According to HSE03, the (11-20) surface plane of AlGa2P2Sb [P3m1, no. 156] (4.1 Å thick film) has an E_vac − E_CBM of 3.48 eV.
At the PBE level, W_S⁰ in a sheet of S2W (36-atom host supercell) (remark: doubtful) shows an E_vac − E_CBM of 4.50 eV.
At the PBE level, a sheet of WMoS4 [C2/m] (2 layers) shows an E_vac − E_CBM of 4.14 eV.
According to r2SCAN, a sheet of WSSe [P-3m1] (2 layers) has an E_vac − E_CBM of 3.45 eV.